DFT results

r²SCAN predicts that PdPtGeSi [P2<sub>1</sub>/m] (+1% (100) biaxial strain) has an average volume per atom of 16 Å³ per atom.